DFT results

Q: What does DFT (LDA) give for Sr2CN2F2 (space group P-3m1, No. 164) (remark: doubtful: it includes the strain energy of another functional's geometry)?
A: The heat of formation is -2.4 eV atom⁻¹.

Q: What does PBEsol+SOC give for InBSb2 (space group Pmm2, No. 25) (remark: doubtful: it includes the strain energy of another functional's geometry)?
A: The heat of formation is 0.9 eV atom⁻¹.

Task: estimate the vdW-DF-cx result for La5AgS8 (space group I-4) (remark: doubtful: it includes the strain energy of another functional's geometry).
Answer: heat of formation -2.1 eV atom⁻¹

Q: What does PET-OMat-S (machine-learned potential) give for Ti2Rh (space group I4/mmm)?
A: The heat of formation is -0.6 eV atom⁻¹.

Q: What does DFT (r2SCAN) give for Ga2Al5As5Bi2 (space group R3m, No. 160)?
A: The heat of formation is -0.4 eV atom⁻¹.

Q: What does DFT (PBEsol) give for V4Ta2AsP5 (space group Cm, No. 8)?
A: The heat of formation is -0.9 eV atom⁻¹.

Task: estimate the RPA@r2SCAN result for Al2Ir3Sc (space group P4/mmm, No. 123).
Answer: heat of formation -1.0 eV atom⁻¹

Task: estimate the vdW-DF3-opt1 result for Rh3TaTi2 (space group P4/mmm, No. 123).
Answer: heat of formation -0.7 eV atom⁻¹